First-principles data

Calculations on LaF$_{2}$ (#139) (ISPIN = 1) with r2SCAN meta-GGA yield a formation energy of -3.77 eV atom⁻¹.

With r2SCAN+rVV10, we obtain for MgMnFeS3 (P1) a formation energy of -1.08 eV atom⁻¹.

With r2SCAN meta-GGA, we obtain for VPd5 (I41/amd) a formation energy of -0.22 eV atom⁻¹.

Calculations on Mn$_{3}$B (#86) with r2SCAN meta-GGA yield a formation energy of -0.17 eV atom⁻¹.

Calculations on In$_{2}$RuTaO$_{8}$ (#13) with r2SCAN meta-GGA yield a formation energy of -1.99 eV atom⁻¹.

With r2SCAN+U, we obtain for NaMn(SO$_{4}$)$_{2}$ (#12) a formation energy of -1.80 eV atom⁻¹.

With r2SCAN+rVV10, we obtain for La$_{2}$NiSnS$_{6}$ (#11) a formation energy of -1.48 eV atom⁻¹.

With r2SCAN meta-GGA, we obtain for NiFe$_{2}$CrO$_{6}$ (#146) a formation energy of -1.72 eV atom⁻¹.

Calculations on LiInPo$_{2}$ (#122) with r2SCAN+rVV10 yield a formation energy of -0.53 eV atom⁻¹.

With r2SCAN+rVV10, we obtain for InSi$_{2}$Sb (#9) a formation energy of -0.06 eV atom⁻¹.

With r2SCAN meta-GGA, we obtain for Sr$_{3}$AuPO$_{2}$ (#143) a formation energy of -2.04 eV atom⁻¹.

With r2SCAN meta-GGA, we obtain for Sn$_{2}$Ge (#138) a formation energy of 0.04 eV atom⁻¹.